Calculated properties

Q: What does ωB97M-V//r²SCAN+rVV10 give for the reaction O-Ta(NMe2)4* + O3 → O-Ta(NMe2)3(NMeCH2-OOOH)* (oxidant's insertion; following O-H* + Ta(NMe2)5 → O-Ta(NMe2)4* + HNMe2; the grafted Ta is bonded to one O of the surface) on α-cristobalite SiO2(101) with single silanols (one OH per surface Si) at 4.9 per nm² (A = 1.63 nm² per surface cell) (remark: not checked against measurements; an electron probably moves on adsorption; the surface has already gained unpaired spins)?
A: The adsorption energy before reaction (negative if bound) is -1.40 eV.

Q: What does r²SCAN+rVV10 give for the etch step (*Ge)(*GeH)2Ge• + CF4(g) → (*Ge)(*GeH)2GeF + CF3(g) (the dangling bond taking F from CF4) on H-Ge(110) surface with each top Ge atom singly terminated (simulation cell of 1.36 nm²) (remark: not checked against measurements)?
A: The adsorption energy before reaction (negative if bound) is -0.13 eV, the reaction energy (from the separated reactants to the separated products) is 0.64 eV, the reaction energy (from the separated reactants to the adsorbed products, before desorption) is 0.43 eV and the desorption energy of the gaseous product is 0.20 eV.

Q: What does HSE06-D3(BJ)//r²SCAN+rVV10 give for the reaction N-H* + Mg(EtCp)2 → N-Mg(EtCp)* + EtCpH (first ligand exchange) on β-Si3N4(0001) functionalized with 6.0 NH2 and 6.0 NH per square nanometer (in-plane supercell area of 1.50 nm²) (remark: not checked against measurements; a ligand has slipped in that state)?
A: The adsorption energy before reaction (negative if bound) is -0.93 eV.

Task: estimate the HSE06-D3(BJ)//r²SCAN+rVV10 with a CCSD(T) cluster correction result for the reaction SiH3Cl(g) → SiH2Cl* + H* (dissociative adsorption) at the two atoms of the upper terrace's last dimer (bare Si and bare Si) on H-covered Si(001)-(2×1) with rebonded SB step edges, apart from the reacting sites (A = 4.73 nm² per surface cell) (remark: not checked against measurements).
Answer: adsorption energy before reaction (negative if bound) -0.36 eV and reaction energy (from the separated reactants to the product) -2.21 eV